Formula & Case & Functional & Remark & Result \\
\hline
non-crystalline MgSiO₃ & reaction Mg-O + H2O → Mg-OH + H-O of one molecule with one Mg-O bond, at one 1.91 Å bond picked for a low transition state, with the attacked Mg bonded to 5 O, and the leaving O to 1 Si and 2 Mg at angles of 88° and 170° to the bond & rev-vdW-DF2 on r2SCAN+rVV10 geometries & the same calculation in r2SCAN+rVV10 missed its lab check on reaction energies; a learned potential made the glass; other bonds change too; the search is unsure in glasses with a metal; the attacked bond doesn't fully break & ΔE_r with respect to the isolated gas molecule and the empty glass host (exothermic if < 0) -0.93 eV \\
surface reaction SiH₂N(C(CH₃)(NCH₃))(CH₃)(ads) → Me-amd(ads) + SiH₂(ads) on Ru(101̄5) & Me-amd: N,N'-dimethylacetamidinate & rev-vdW-DF2 & not checked against measurements & ΔE of reaction with adsorbates at infinite separation -0.25 eV \\
OH-terminated amorphous SiO₂ (4.1 OH nm⁻²) & reaction [C7H17NO2Si]H* + MoCl5 → [C7H17NO2Si]MoCl4* + HCl at a full inhibitor layer of (3-aminopropyl)triethoxysilane (bound by APTES + H* → SiC7H18NO2* + C2H6O; 1.4 per nm²), 1.45 nm² cell & rev-vdW-DF2//r2SCAN+rVV10 & not checked against measurements; one patch of a glass that a learned potential made; the separated products may be too high; the slab has a lower form & E(separated products) − E(separated reactants) -0.28 eV \\
Cu₂O(100) with 5.6 bridging OH per 100 Å² (model for the native oxide on copper) & reaction C4H10O3P* + H2O → BuPO3H2 + OH* at a full inhibitor layer of butylphosphonic acid (bound by BuPO3H2 + OH* → PC4H10O3* + H2O; 5.6 per nm²), 1.43 nm² cell & r2SCAN+rVV10 & this method missed its lab check on layers' densities and losses & ΔE_rxn (separated reactants → adsorbed products) 0.82 eV; E(separated products) − E(separated reactants) 1.31 eV; energy cost of desorbing the volatile by-product 0.49 eV \\
surface reaction CHC_ads → CH_ads + C_ads at the Ni/Si-terminated (111) surface of NiSi & - & rev-vdW-DF2 & not checked against measurements; the surface itself rearranges & ΔE of reaction with adsorbates at infinite separation -0.10 eV \\
non-crystalline Hf₂Si₂O₅N₂ & reaction Hf-O + H2O → Hf-OH + H-O of one molecule with one Hf-O bond, mean over 3 typical bonds & r2SCAN+rVV10 & this method missed its lab check on reaction energies; a learned potential made the glass; the search is unsure in glasses with a metal; many such bonds gave no path; at some sites the attacked bond doesn't fully break & ΔE_r with respect to the isolated gas molecule and the empty glass host (exothermic if < 0) 0.35 eV \\
bare Mo(110) & reaction [C5H14NSi]* + GaCl3 → Cl* + [C5H14NSi]GaCl2* at a full inhibitor layer of (dimethylamino)trimethylsilane (bound by SiMe3(NMe2) → SiC5H14N* + ½ H2; 2.0 per nm²), 1.54 nm² cell & r2SCAN+rVV10 & not checked against measurements; other bonds change too & ΔE_rxn (separated reactants → adsorbed products) -4.28 eV \\
reaction Rh(Me-amd)(CO)2* + H* → Rh(CO)2* + HMe-amd* on Rh(111) & HMe-amd: N,N'-dimethylacetamidine, Me-amd: N,N'-dimethylacetamidinate & r2SCAN+rVV10//rev-vdW-DF2 & this method puts whole depositions too far uphill; the slab's lower magnetic state isn't used & ΔE of reaction with adsorbates at infinite separation -0.04 eV \\
reaction Ti(N(CH3)2)2Cl2* → Ti(N(CH3)2)2Cl* + Cl* on Si-terminated C54-TiSi2(111) & - & r2SCAN+rVV10//rev-vdW-DF2 & this method puts whole depositions too far uphill & ΔE of reaction with adsorbates at infinite separation 0.56 eV \\
F-terminated m-HfO₂(1̄11) (18.3 F nm⁻²) & ligand transfer F* + BBr3 → Br* + BFBr2, which hands Br to a top Hf atom (originally bonded to 5 F and 3 O), 1.31 nm² cell & HSE06-D3(BJ)//r2SCAN+rVV10 & not checked against measurements; a surface atom is also pulled from its site; the starting site has a lower form; the surface is metastable, as it has a lower form & reaction energy from the separated reactants to the adsorbed products, before desorption -0.49 eV \\
the reaction CH2OH* → HCHO* + H* on Co/Si-terminated CoSi2(110) & - & RPBE//rev-vdW-DF2 & not checked against measurements & ΔE of reaction with adsorbates at infinite separation -0.67 eV \\
reaction AlCpCl2* → AlCl2* + (Cp)* on Al-terminated θ-CuAl2(001) & - & r2SCAN+rVV10//rev-vdW-DF2 & this method puts whole depositions too far uphill & ΔE of reaction with adsorbates at infinite separation -0.08 eV \\